DFT results

With r2SCAN ΔSCF on r2SCAN+rVV10 geometries, we obtain for a surface O atom (bonded to 2 H and Zn; donating an H bond to F, donating an H bond to O; 0.6 Å above the adsorbate-free surface's top heavy atom) beside reacted HF (split into F (on Zn) and H (on O)) on hydroxyl-covered wurtzite-type ZnO(0001) bearing 5.6 bridge-bonded OH groups per square nanometer (surface concentration Γ = 0.92 nm⁻²) (remark: its lab check passed, but had no case like this; the slab has an unscreened polarization field; other products may be lower) an O 1s core-level shift from the substrate line (final-state part only) of 1.82 eV.